Simulation summary

compound; space group; case; functional; remark; ²⁷Al Fermi contact coupling A_iso [MHz]; ²⁷Al anisotropic hyperfine constant b (A∥ = a + 2b) [MHz]
theta-aluminum oxide; No. 12; substitutional magnesium on the aluminum site complexed with an oxygen vacancy defect, charge 0, spin 1/2, on the O site with 3 Al at a mean 1.83 Å and the Al site with 6 O at a mean 1.93 Å, about C1 symmetry, nucleus: Al with 3 O at 1.74 to 1.78 Å, with the most spin; PBEsol on HSE06 geometries; "this charge is never the stable one; the isotropic part lacks core polarization"; 523; 29.0
wurtzite AlN; P63mc; Ca on Al's site, charge +1, spin 1, about Cs symmetry, nucleus: Al with 4 N at 1.86 to 1.91 Å, 1.91 Å from the atom with the most spin, mean of 2 alike; r2SCAN on HSE06 geometries; the isotropic part lacks core polarization; -11.6; 0.33